{"compound": "tetragonal SrSnO3", "space_group": "I4/mcm", "method": "PBEsol", "ΔE_f [eV per atom]": -2.3}
{"compound": "C5H4N2O3Se2", "space_group": "P-1", "system": "at 3 GPa", "method": "rVV10", "atomic volume [Å3/atom]": 10}
{"compound": "Cs2MnF4", "space_group": "I4/mmm, #139", "method": "HSE06", "computed energy band gap [eV]": 4.5}
{"compound": "TiCu4", "space_group": "I4/m", "method": "PET-OMat-S (machine-learned potential)", "G_H [GPa]": 47.81, "VRH Young's modulus [GPa]": 128.4, "elastic constant C11 [GPa]": 176.5, "elastic constant C12 [GPa]": 105.9, "elastic constant C13 [GPa]": 124.1, "elastic constant C33 [GPa]": 170.0}
{"compound": "Ti4TaSi5", "space_group": "P4/mmm, #123", "system": "using the Ti4TaAl5 cell parameters", "method": "PBEsol", "electronic density of states near the Fermi level (within about 0.2 eV) [states/eV per atom]": 0.622}
{"compound": "VWS3Se", "space_group": "P3m1", "method": "r2SCAN+D3(BJ)", "net magnetization [μB/atom]": 0.2}
{"compound": "CGe14Si", "space_group": "P3m1", "method": "PBEsol", "atomic volume [Å3/atom]": 21}
{"compound": "Ga2Al2NP3", "space_group": "P3m1, #156", "method": "PBEsol", "elastic constant C44 [GPa]": 42.59, "Poisson's ratio ν_H in the Hill approximation": 0.286, "estimated Vickers hardness (empirical correlation) [GPa]": 7.376, "speed of sound (longitudinal, polycrystalline) [km s⁻¹]": 6.799, "speed of sound (shear waves, polycrystal) [km s⁻¹]": 3.721, "Θ_D (elastic) [K]": 474.3}